Calculated properties

CeZr3NbN5 (R3m); r2SCAN; heat of formation -1.8 eV atom⁻¹
BaRaTe2 (#166); r²SCAN+rVV10; heat of formation -2.1 eV atom⁻¹
Lu2H2TeSe (#26); rev-vdW-DF2; heat of formation -1.2 eV atom⁻¹
NH4I (#215); r2SCAN; heat of formation -0.5 eV atom⁻¹ [observed: NH4I (Fm-3m): formation enthalpy = -201.4 kJ/mol (298 K)]